When Rb₃Br₂Cl (I4/mmm, tetragonal) is calculated with r²SCAN+rVV10, the energy of formation is -2.07 eV per atom.
When Mn₁₃Ge₂ (P3̄m1, trigonal) is calculated with r²SCAN, the energy of formation is -0.05 eV per atom.